{"formula": "RhCo3Pt", "sg": "R3m", "xc": "PBEsol+DMFT", "calculated band gap [eV]": 0.00}
{"formula": "lautite (CuAsS)", "sg": "Pnma, #62", "case": "(110) surface plane, 3.6 Å thick", "xc": "r2SCAN", "calculated band gap [eV]": 0.00}
{"formula": "orthorhombic Cr₂InSc₃O₁₂", "sg": "Amm2, #38", "xc": "DD-r2SCANH", "calculated band gap [eV]": 3.61}
{"formula": "hexagonal ZnSrOTe(112̄0) slab", "sg": "P6₃mc, #186", "case": "4.2 Å thick", "xc": "HISS", "calculated band gap [eV]": 3.93}